First-principles data

We ran LDA on r2SCAN+rVV10 geometries on an unsupported (1̄11) nanosheet comprising 6 cationic layers of m-Hf₀.₅Zr₀.₅O₂ (P21/c) (Hf and Zr in alternate planes, 2×1 cell, bare, doped with 1 Si for Hf per 88 Å² cell, dopants in the middle layers) (remark: not checked against measurements) and found that its Si solution energy E_sol (α-cristobalite as source, monoclinic HfO₂ as by-product) is 2.060 eV per Si and its magnitude of the doping-induced change in the vacuum-level step is 0.16 eV.